RPBE//r2SCAN+rVV10 run on mixed H/I-terminated Si(110), made from the one-H-per-top-Si-atom surface by replacing 2.4 H per nm² with I, reaction H(surface) + HI(g) → I(surface) + H2(g), 1.25 nm² slab cell (remark: r2SCAN+rVV10 missed its lab check on metals) finished: mean reaction energy between zero coverage and this coverage = -0.50 eV, average ΔE of reaction over the coverage range from 0.8 per nm² to the present coverage = -0.50 eV
ωB97X-D3(BJ) run on reactant complex of the gas-phase oxygen transfer IrCp + N2O → IrOCp + N2, multiplicity = 3 finished: α minus β electron population on the first reactant's atoms = 1.00
HISS run on O vacancy with added F near the interface of monoclinic HfO2(001) on amorphous SiO2, 1.5 Å from interface 1 in m-HfO2 (remark: one site in one model; the same calculation in HSE06 missed its lab check) finished: E(+1/-1) − Ev, m-HfO2 = 5.64 eV
HSE06 on r2SCAN geometries run on gallium zinc oxide (amorphous, 1 Ga per 5 Zn), O atom (bonded to 1 Ga and 3 Zn; 3.77 Å from the defect) at interstitial H (charge -1; as H on metal; nearest metals Zn at 1.5 Å, Zn at 2.0 Å, Zn at 2.7 Å, Zn at 2.8 Å and Zn at 3.0 Å) (remark: such values missed their lab check; a learned potential made the glass; usually not the lowest form at this charge; the sign means little, as η is near 1) finished: ¹⁷O quadrupolar coupling constant C_Q = -3.44 MHz
RPBE on rescaled r2SCAN geometries run on Cu (space group Fm-3m), free-standing 1.07 nm thick (100) film, 6 atomic layers, with 7.8 N atoms/nm² adsorbed in an ordered layer on the top face (remark: not checked against measurements) finished: adsorption energy per N atom relative to ½ N2 (negative = bound, no ZPE) = 0.58 eV
harmonic transition-state theory on optB88-vdW//rev-vdW-DF2 run on the reaction CO* → C* + O* on Mo(321) precovered with 9.0 CO per nm², 1.11 nm² cell (remark: the same calculation in rev-vdW-DF2 missed its lab check on clean surfaces' barriers; the layer has a lower arrangement that the search missed; the surface itself rearranges; counts from the reactant's rearranged layer; the search may have missed a lower arrangement of the layer; any barrier to entering the layer is left out; no saddle was found on the path) finished: log₁₀ of the reaction probability per gas-surface collision at 300 °C, without blocking by the layer = 0.0
binary-encounter-Bethe (BEB) theory on G0W0 levels//ωB97X-D3(BJ) run on gaseous SiFClBr, name: bromochlorofluorosilyl radical (remark: this method missed its lab check) finished: maximum of the total ionization cross section σ_ion(E) for electron collisions = 11.1 Å²
r2SCAN on r2SCAN+rVV10 geometries run on α-cristobalite SiO2(101) with 4.9 OCH3 per nm², surface C atom (bonded to 3 H, and to N of the adsorbate; 0.8 Å above the adsorbate-free surface's top heavy atom) beside reacted NH3 (split into CH5N (with CH3 from the slab, with no bond to the surface) and H (on O)), coverage 0.61 per nm² (remark: other products may be lower) finished: net Bader charge of the carbon atom in the ground state = 0.45 e, Bader charge on C in the core-hole state, including the charge of the hole = -0.73 e
rev-vdW-DF2 run on reaction Ni(dmap)2* → Ni(CH3N(CH3)CHCH(CH3)O)(dmap)* + H* on Ni/Si-terminated NiSi(111) precovered with 1.3 dmap per nm², 1.54 nm² cell, dmap: 1-dimethylamino-2-propoxide (remark: this method missed its lab check on clean surfaces' barriers; the clean surface was searched harder than the layer; further bonds break past the saddle) finished: difference in gas-referenced transition-state energy between the covered and clean surfaces (covered − clean) = -0.04 eV
r2SCAN molecular dynamics run on pristine monoclinic HfO2(-111), recoil ejection of Hf from the surface, kick 50° from the outward normal at a random open azimuth to the Hf atom with 6 Hf-O bonds to the surface, 0.91 Å below the highest atom, 1.31 nm² cell at 0 K, single trajectory after a 37.87 eV recoil finished: potential energy gain after 12.81 fs = 4.43 eV, potential energy gain after 25.45 fs = 9.08 eV, potential energy gain after 39.56 fs = 12.35 eV, potential energy gain after 55.5 fs = 16.55 eV, potential energy gain after 73.73 fs = 18.13 eV, potential energy gain after 91.53 fs = 17.14 eV
G0W0@ωB97X-D3(BJ)//ωB97X-D3(BJ) run on gaseous WF3Cl, name: chlorotrifluorotungsten (remark: not checked against measurements; a ground state's spin is unsure) finished: binding energy of the occupied level numbered 1 from the HOMO, degenerate sets counted once = 9.1 eV, binding energy of the occupied level numbered 2 from the HOMO, degenerate sets counted once = 13.0 eV, binding energy of the occupied level numbered 3 from the HOMO, degenerate sets counted once = 13.3 eV, binding energy of the occupied level numbered 4 from the HOMO, degenerate sets counted once = 14.3 eV, binding energy of the occupied level numbered 5 from the HOMO, degenerate sets counted once = 15.4 eV, binding energy of the occupied level numbered 6 from the HOMO, degenerate sets counted once = 16.1 eV
RPBE//r2SCAN+rVV10 run on Ge(100)-(2×1), with one Cl on each dimer atom, after adsorbing 18.8 O per nm², reaction O(g) → O(surface), 1.28 nm² cell (remark: r2SCAN+rVV10 missed its lab check on metals; a rebuilt layer, which a real surface needn't reach) finished: mean reaction energy between zero coverage and this coverage = -4.94 eV
ωB97X-D3(BJ) run on the gas-phase reaction Hf(CH3O)3Cp + SiH(OSiH3)3 → HfH(CH3O)2Cp + Si(OCH3)(OSiH3)3, second reactant: a molecular model of a hydride; surface modeled: silica finished: distance between the newly bonded Hf and H atoms in the first product = 1.86 angstrom, Mayer bond index for the Hf-H bond formed in the first product = 0.96, q_Hirshfeld(Hf) in product 1 = 0.62 e, Si-O distance (new bond, second product) = 1.62 angstrom, MBO of the newly formed Si–O bond in product 2 = 1.24, Hirshfeld charge q(Si) at the reaction site of product 2 = 0.60 e
r2SCAN molecular dynamics run on InP (space group F-43m), recoiling In atom, bonded to 4 P, 144-atom cell at 0 K, kicked about 3° off [-1-1-1], 68° from pointing at a bonded neighbour, on a line that passes 2.2 Å from the P atom 4.4 Å ahead finished: highest kinetic energy reached by any atom except the primary knock-on atom after a recoil of 6.91 eV = 1.3 eV, highest kinetic energy reached by any atom except the primary knock-on atom after a recoil of 8.29 eV = 1.7 eV, highest kinetic energy reached by any atom except the primary knock-on atom after a recoil of 11.9 eV = 0.7 eV
r²SCAN run on amorphous Ga2O3 (a-Ga2O3), Ga atom (bonded to 4 O; 3.57 Å from the defect) at interstitial H (charge -1; as a hydroxyl; nearest metals Ga at 2.4 Å, Ga at 2.5 Å, Ga at 2.7 Å, Ga at 3.3 Å and Ga at 3.3 Å) (remark: such values missed their lab check; a learned potential made the glass; metals trap two of the electrons; includes a lasting rearrangement of the glass) finished: nuclear quadrupole coupling constant C_Q of ⁷¹Ga = -13.3 MHz, quadrupolar asymmetry parameter ηQ = 0.39
r²SCAN run on indium zinc oxide (amorphous, 2 In per 1 Zn), Zn atom (neighbours O at 1.83, 1.84 and 1.93 Å; nearest metal Zn at 3.13 Å; 2.41 Å from the defect) at an O vacancy (charge +2; the missing O was bonded to 1 In and 3 Zn; nearest metals Zn at 1.9 Å, Zn at 2.3 Å, Zn at 2.4 Å, In at 2.5 Å and In at 3.3 Å) (remark: not checked against measurements; a learned potential made the glass; without the cell's charged background, about 0.2 eV higher per unit of positive charge; with the core hole its sign may differ) finished: initial-state Zn 1s binding energy relative to the average for zinc in the defect-free film = 0.71 eV, initial-state Zn 1s core-level shift (CLS) from the same atom's binding energy in the pristine structure = 1.26 eV